First-principles data

Calculations on Ca2Ir4GaSi3 (space group P-4m2) with DFT-r2SCAN yield a plasma frequency of 4.05 eV, a Fermi-surface rms average of v$_{F}$ of 5.35 ×10⁵ m/s, an electrical resistivity times electron MFP of 16.7 ×10⁻¹⁶ Ω m², a lowest plasma frequency ω$_{p}$ of 3.03 eV, a largest principal plasma frequency of 4.47 eV and a best-axis ρλ of 13.6 ×10⁻¹⁶ Ω m². Calculations on VPtTe$_{2}$ (space group P2$_{1}$/c, #14) with r²SCAN+rVV10 yield a plasma frequency of 0.89 eV, a Fermi-surface rms average of v$_{F}$ of 1.46 ×10⁵ m/s, an electrical resistivity times electron MFP of 98.3 ×10⁻¹⁶ Ω m², a lowest plasma frequency ω$_{p}$ of 0.71 eV, a largest principal plasma frequency of 0.99 eV and a best-axis ρλ of 80.0 ×10⁻¹⁶ Ω m².